Simulation summary

[PET-MAD-S 1.6 (machine-learned potential)] NbS2 [P63/mmc], neutral Nb vacancy, 24-atom cell, S-rich (remark: doubtful: it includes the strain energy of another functional's geometry): defect formation energy = 2.43 eV
[r2SCAN] Heusler MnCo2Si [Fm-3m], neutral Co vacancy, 32-atom cell, from the pure elements (remark: doubtful: it includes the strain energy of another functional's geometry): defect formation energy = 1.18 eV